Simulation summary

transition-state theory on ωB97M-V//r2SCAN+rVV10 predicts that the reaction O-H* + Ru(chd)(CO)3 → O-Ru(CO)3(chd·H)* (Ru(chd)(CO)3 = tricarbonyl(1,3-cyclohexadiene)ruthenium) at a full inhibitor layer of bis(dimethylamino)dimethylsilane (bound by SiMe2(NMe2)2 + H* → SiC4H12N* + C2H7N; 2.1 per nm²) on non-crystalline SiO2 with 4.1 surface OH groups per square nanometer (surface cell area 1.45 nm², p = 10 Pa) (remark: not checked against measurements; from a constrained structure, not a true saddle; one patch of a glass that a learned potential made; the slab has a lower form; with estimated vibrations) has a log k (base 10, k in s⁻¹) for the surface reaction from the adsorbed state at 250 °C of -29.9.

ωB97M-V//r2SCAN+rVV10 gives the reaction O-H* + Hf(NMe2)4 → O-Hf(NMe2)3* + HNMe2 (Hf(NMe2)4 = tetrakis(dimethylamido)hafnium) at a full inhibitor layer of acetylacetone (enol) (bound by Hacac + OH* → C5H7O2* + H2O; 3.6 per nm²) on non-crystalline Al2O3 with 7.2 surface OH groups per square nanometer (in-plane cell area 1.11 nm²) (remark: not checked against measurements; one patch of a glass that a learned potential made; the slab has a lower form) an energy of the separated products relative to the separated reactants of -0.12 eV.

DFT-HSE06 gives the N_i–N_i pair in 4H-silicon carbide (4H polytype, charge +1, spin 1/2, about C1 symmetry, nucleus: N with 1 C at 1.39 Å and 2 Si at 1.67 to 1.73 Å, part of the defect, 2.14 Å from the atom with the most spin) (remark: this charge is never the stable one) an atomic p spin population ρ_p (PAW sphere) of 0.113 electrons.

transition-state theory on HSE06-D3(BJ)//r2SCAN+rVV10 (no better than guessing on published processes) gives the initial uptake of tricarbonyl(trimethylenemethane)ruthenium after the inhibitor acetylacetone (enol) (100 Pa; a layer with a one-molecule gap in each cell wherever it stays) on amorphous Si3N4 with 4.3 NH2 and 4.3 NH per nm² versus amorphous SiO2 with 4.1 OH per nm² (precursor at 10 Pa) (remark: r2SCAN+rVV10 missed its lab check on sticking probabilities; first steps on ideal surfaces, not a film's selectivity; one patch of a glass that a learned potential made; the limits are for a further step that takes 1 s or no time; the reference surface relaxed to a lower form; the slab has a lower form; this approach missed its lab check on selectivity) a lower limit of log10(uptake rate on Si3N4 / uptake rate on SiO2) at 150 °C of -5.6, a lower limit of log10(uptake rate on Si3N4 / uptake rate on SiO2) at 250 °C of -6.3, a lower limit of log10(uptake rate on Si3N4 / uptake rate on SiO2) at 350 °C of -5.0, an upper limit of lg(R_Si3N4/R_SiO2) at T = 150 °C of -2.3, an upper limit of lg(R_Si3N4/R_SiO2) at T = 250 °C of 0.5 and an upper limit of lg(R_Si3N4/R_SiO2) at T = 350 °C of 2.7.

optB88-vdW//rev-vdW-DF2 gives Al(CH3)Br2 adsorbed on the Al/Sc-terminated Al3Sc(111) surface (remark: the same calculation in rev-vdW-DF2 missed its lab check on binding energies; some starts fell apart, so it may be short-lived) a free energy of adsorption with harmonic vibrational contributions at 200 °C and 10 Pa of -0.64 eV, a free energy of adsorption with harmonic vibrational contributions at 300 °C and 10 Pa of -0.38 eV and a free energy of adsorption with harmonic vibrational contributions at 400 °C and 10 Pa of -0.13 eV.

optB88-vdW//rev-vdW-DF2 predicts that the reaction Co(tmeda)Cl2(g) + 3 Si2Cl6(g) → CoSi(s) + tmeda(g) + 5 SiCl4(g) (tmeda: tetramethylethylenediamine) (remark: this method missed its lab check, putting depositions too far uphill) has an electronic contribution to the reaction energy of -1.81 eV, a ΔG_rxn (200 °C, each gas at 1 bar) of -2.97 eV, a ΔG_rxn (300 °C, each gas at 1 bar) of -3.17 eV and a ΔG_rxn (400 °C, each gas at 1 bar) of -3.36 eV.

RPBE//rev-vdW-DF2 gives the reaction Al(Me-amd)(C2H5)* → Al(C2H5)* + Me-amd* on Al-terminated θ-CuAl2(001) (Me-amd: N,N'-dimethylacetamidinate) (remark: this method puts whole depositions too far uphill) a ΔE_r (each adsorbed species calculated separately) of -0.19 eV.

r2SCAN+rVV10 gives a perovskite CaTiO3 supercell of 8 formula units with 2 O replaced by N and another 1 O removed (most favorable arrangement found, cell and ions relaxed, space group P1, referred to pseudo-cubic axes a ≤ b ≤ c) (remark: not checked against measurements; the cell is polar, so this may be a frozen ferroelectric's response; includes local shifts around the defects) a formal-charge ionic polarization of 7.5 μC cm⁻².

DFT-r2SCAN predicts that interstitial Al in Al8Mo3 (C2/m) (in an open site, not as a dumbbell, lowest such form found, cell with β = 101°) has a relaxation volume in a 99-site supercell of 22.6 Å^3.

r2SCAN+rVV10 predicts that a Ge2O≡Si• center near the interface of HfO2/SiO2 with Si0.75Ge0.25(001) coherently strained to Si (0.4 Å into the Si0.75Ge0.25 from interface 4, the lower (001) face of Si0.75Ge0.25 against SiO2, total charge 0, reaction: among the atoms of Si-Cl + H2O, a step that breaks Si-Cl and forms Si-O, Hf-Cl and Cl-H) (remark: one path at one site in one model; a more direct path may be much lower; not checked against measurements) has a reverse reaction barrier of 1.38 eV.

r2SCAN-D4//ωB97X-D3(BJ) predicts that the gas-phase silylation reaction MoOCl3 + SiHCl3 → MoO(SiCl3)Cl2 + HCl (remark: not checked against measurements) has a 298 K reaction enthalpy of 68.0 kJ mol⁻¹.

binary-encounter-Bethe (BEB) theory on Hartree-Fock orbitals with an ωB97M-V threshold predicts that gaseous Ir(CO)3(NO) (name: tricarbonyl(nitrosyl)iridium) (remark: not checked against measurements; Hartree-Fock's electronic state may differ from DFT's) has a Maxwellian electron-impact ionization rate coefficient at T_e = 2 eV of 4.5e-16 m³/s, a Maxwellian electron-impact ionization rate coefficient at T_e = 3 eV of 3e-15 m³/s, a Maxwellian electron-impact ionization rate coefficient at T_e = 5 eV of 1.7e-14 m³/s and a Maxwellian electron-impact ionization rate coefficient at T_e = 10 eV of 9e-14 m³/s.